First-principles data

At the DFT (r2SCAN) level, WCrNi2O8 in Amm2 shows a ρ_calc of 5.56 g cm⁻³, a decomposition energy (negative if stable) of 40 meV atom⁻¹ and a cohesive energy of 5.41 eV per atom.
At the rev-vdW-DF2 level, SnTaSe2 in P63/mmc shows a ρ_calc of 8.05 g cm⁻³, a decomposition energy (negative if stable) of -20 meV atom⁻¹ and a density of states at the Fermi energy of 0.35 per eV per atom.